{"formula": "beta-Sn", "sg": "I41/amd", "xc": "r2SCAN meta-GGA", "lowest zone-center optical phonon frequency (negative if imaginary) [1/cm]": 48.67}
{"formula": "ordered Mg0.25Zn0.75S0.25Te0.25Se0.5", "sg": "Pmm2", "xc": "DFT (PBEsol)", "calculated electronic band gap [eV]": 1.0}
{"formula": "Zr3Zn", "sg": "Pm-3m", "xc": "SG4", "remark": "doubtful", "average band velocity magnitude at EF [10⁵ m/s]": 2.788}
{"formula": "SrPtTeO6", "sg": "P312", "xc": "r2SCAN meta-GGA", "V/N [Å3/atom]": 14}
{"formula": "Ga4NP2Sb", "sg": "P3m1", "xc": "AM05", "density of electronic states g(E) within roughly 0.2 eV on either side of the Fermi level [states/eV per atom]": 0.117}
{"formula": "ordered Si0.5Ge0.5", "sg": "Fmmm", "xc": "Tersoff (force field)", "remark": "doubtful: it relaxed to a cell whose proportions differ from the given one's by over 8%", "V/N [Å3/atom]": 23}
{"formula": "HfGeO4", "sg": "Cmmm", "xc": "mBJ", "effective mass of electrons [m_e]": 0.43}
{"formula": "Ti2TaZrN4", "sg": "I4/mmm", "case": "keeping the Ti2TaNbN4 lattice", "xc": "DFT (PBEsol)", "resistivity ρ at 300 K [μΩ cm]": 18}
{"formula": "TiTa2Mo", "sg": "P4/mmm", "xc": "r2SCAN meta-GGA", "calculated electronic band gap [eV]": 0.0}
{"formula": "Ag2HgGeS2Se2", "sg": "Fmm2", "xc": "HSE06 hybrid DFT", "effective mass of electrons [m_e]": 0.11}
{"formula": "PtNi2Al3", "sg": "P4/mmm", "xc": "GAM", "density of electronic states g(E) within roughly 0.2 eV on either side of the Fermi level [states/eV per atom]": 0.394}
{"formula": "Pb3Zn3Se5Te", "sg": "P3m1", "xc": "DFT (PBEsol)", "calculated direct band gap [eV]": 1.061}